DFT results

| crystal | space group | case | method | r²SCAN adsorption energy E_ads of molecularly adsorbed H2 [eV] |
|---|---|---|---|---|
| Ba2BiIrO6 | R-3 | (111) surface | r2SCAN | -0.09 |
| HfTiN2 | #166 | (10-14) face | r2SCAN | -0.14 |
| Ti2ZnN | #63 | (001) face | r2SCAN | -0.25 |
| AgCdInSe3 | #20 | (130) face | r2SCAN | -0.05 |